Simulation summary

At the HSE06 hybrid DFT level, orthorhombic Al₂BeGaGeN₅ (Cmc2₁) shows a calculated minimum direct band gap of 4.50 eV.

According to HSE06 hybrid DFT, rock-salt barium telluride has a calculated minimum direct band gap of 2.74 eV and a mass per unit volume of 5.03 g/cm3. When it is measured, the density is 5.13 g/cm³ (298 K).

According to HSE06 hybrid DFT, monoclinic H₂MgO₄Sn (C2/m) has a calculated minimum direct band gap of 5.09 eV.

According to HSE06 hybrid DFT, monoclinic phosphorus trioxide (P2₁) has a calculated minimum direct band gap of 3.63 eV.

At the HSE06 hybrid DFT level, monoclinic O₈Sn₃Ta₂ (C2/c) shows a calculated minimum direct band gap of 2.86 eV, a calculated electronic band gap E_g with SOC included of 2.84 eV, a mass per unit volume of 7.01 g/cm3 and an energy relative to the most stable decomposition products of 5 meV/atom.

According to HSE06 hybrid DFT, tetragonal AgIn₃Sb₂Te₂ (P4̄m2) has a calculated minimum direct band gap of 0.45 eV and a calculated electronic band gap E_g with SOC included of 0.22 eV.

At the r2SCAN+rVV10 level, Y3NTe3 (P21/c) shows a calculated minimum direct band gap of 1.44 eV.

At the HSE06 hybrid DFT level, hexagonal delafossite CuO₂Y shows a calculated minimum direct band gap of 4.08 eV.

According to HSE06 hybrid DFT, orthorhombic B₂NbO₆Rb (Pna2₁) has a calculated minimum direct band gap of 5.06 eV and a calculated electronic band gap E_g with SOC included of 5.05 eV.

At the HSE06 hybrid DFT level, K4CaSi2S6 (C2) shows a calculated minimum direct band gap of 4.34 eV, a mass per unit volume of 2.17 g/cm3 and an energy relative to the most stable decomposition products of 10 meV/atom.

At the HSE06 hybrid DFT level, orthorhombic tungsten trioxide (Pnma) shows a calculated minimum direct band gap of 3.01 eV and a mass per unit volume of 7.00 g/cm3. Experimentally, WO3 (P21/c) has a smallest direct gap of 3.5 eV (direct optical gap, photoelectrochemical). Experimentally, WO3 (monoclinic, P21/c) has a density of 7.2 g/cm³.

According to HSE06 hybrid DFT, monoclinic CdCu₂S₃SeSn (Cm) has a calculated minimum direct band gap of 0.97 eV and a calculated electronic band gap E_g with SOC included of 0.95 eV.

According to HSE06 hybrid DFT, tetragonal Ga₈PbSe₂₀Zn₆ (I4̄) has a calculated minimum direct band gap of 1.29 eV.

According to HSE06 hybrid DFT, rhombohedral CsHfN₄Re (R3̄m) has a calculated minimum direct band gap of 3.22 eV.

According to HSE06 hybrid DFT, tetragonal AcFeMnO₁₂Sr₃Ti₂ (I4₁/amd) has a calculated minimum direct band gap of 3.24 eV.

At the HSE06 hybrid DFT level, monoclinic LiO₂V (Cm) shows a calculated minimum direct band gap of 2.67 eV.